First-principles data

Crystal & System & Method & Remark & Reaction energy of the ligand's uptake [eV] \\
\hline
α-AlF$_{3}$, (11$\bar{2}$0) surface & reaction AlH2* + F* + SiH4(g) → AlH3* + SiH3F(g) at a top Al atom (originally bonded to 5 F), 1.39 nm² surface cell & RPBE//r2SCAN+rVV10 & not checked against measurements; a state may be metastable & 0.88 \\